Calculated properties

the surface reaction TaI5* + H* → TaI4* + HI* on the Si-terminated TaSi2(10-12) surface was studied in rev-vdW-DF2 (remark: this method puts whole depositions too far uphill), where its reaction energy (each species adsorbed separately) equals 0.36 eV.
The reaction C2H5S* → C2H5* + S* at a full inhibitor layer of ethanethiol (bound by EtSH → C2H5S* + ½ H2; 6.3 per nm²) on bare Ru(0001) (1.57 nm² cell) was studied in RPBE//r2SCAN+rVV10 (remark: r2SCAN+rVV10 missed its lab check on layers' densities and losses; the products may lie far above their lowest places), where its reaction energy (to the adsorbed products) equals 0.33 eV.
The etch step *MoI + *I → MoI2(g) (the Mo is an adatom, and takes I from the terrace) on I-covered Mo(110) (0.9 I atoms per nm² on the terrace) (1.12 nm² cell) was studied in RPBE//r2SCAN+rVV10 (remark: not checked against measurements; the open-shell product is less sure), where its reaction energy (to the separated products) equals 5.21 eV and its desorption energy of the gaseous product equals 5.11 eV.
Within RPBE//r2SCAN+rVV10, the reaction H* + H* → H2(g) (recombinative desorption) at neighbouring atoms of two dimers in one row (Ge-H and Ge-H) on otherwise clean Si(001)-2×1, with its top two layers of Ge (2.36 nm² cell) (remark: not checked against measurements; the reference surface relaxed to a lower form) is found to have a reaction energy (to the separated products) of 0.40 eV, a reaction energy (to the adsorbed products, before desorption) of 0.44 eV and a desorption energy of the gaseous product of -0.03 eV.
The reaction O-H* + MoO2Cl2 → O-MoO2Cl* + HCl at a full inhibitor layer of butanethiol (bound by BuSH + OH* → C4H9S* + H2O; 3.0 per nm²), less one molecule per cell, on m-ZrO2(-111) hydroxylated with 4.5 bridging OH nm⁻² (1.33 nm² cell) was studied in r2SCAN+rVV10 (remark: not checked against measurements; the separated products may be too high), where its reaction energy (from the separated reactants to the separated products) equals -0.45 eV.
HCOOH(a) → HCO(a) + OH(a) on the copper (111) surface was studied in optB88-vdW//rev-vdW-DF2 (remark: not checked against measurements), where its reaction energy (each species adsorbed separately) equals 0.84 eV.
Within RPBE//rev-vdW-DF2, the reaction cyclo[CH2CH2CH2CH2CH2CH]* → cyclo[CH2CH2CH2CH2CHCH]* + H* on Si-terminated hexagonal MoSi2(10-11) (remark: not checked against measurements) is found to have a reaction energy (each species adsorbed separately) of -0.16 eV.
Within r2SCAN+rVV10//rev-vdW-DF2, the dissociation of adsorbed CH3CH(CH2)CH3 into adsorbed CH3C(CH2)CH3 and H on the Al/Sc-terminated Al3Sc(111) surface (remark: not checked against measurements) is found to have a reaction energy (each species adsorbed separately) of 0.21 eV.